Simulation summary

TiWSi4 (titanium tungsten silicide) in No. 38 by PBEsol => volume per atom 13.8 Å³ per atom